Task: estimate the PBEsol+SOC result for Pd$_8$YLa$_3$Cd$_4$ [R-3m].
Answer: electronic density of states near the Fermi level (within about 0.4 eV) 0.486 states/eV per atom

Task: estimate the r²SCAN+rVV10 result for GeIn$_4$STe$_6$ [P-3m1] (-3% biaxial strain in the (0001) plane, other dimensions held).
Answer: electronic density of states near the Fermi level (within about 0.4 eV) 0.280 states/eV per atom, strain energy 19.04 meV atom⁻¹ and average in-plane normal stress (+ tensile, − compressive) -3.493 GPa

Task: estimate the MS-B86bl result for Nb$_2$FeCa$_3$O$_9$ [P-3m1] (at 6 GPa) (remark: doubtful: the run may have ended in a false, metastable or unconverged electronic or spin state).
Answer: electronic density of states near the Fermi level (within about 0.4 eV) 0.314 states/eV per atom, spin polarization P close to the Fermi level 7.39 % and maximum local spin moment 2.384 μ_B

Task: estimate the LDA result for Cu$_4$BaSe$_3$ [Cmcm] (+3% biaxial strain in the (100) plane, other dimensions held).
Answer: electronic density of states near the Fermi level (within about 0.4 eV) 0.081 states/eV per atom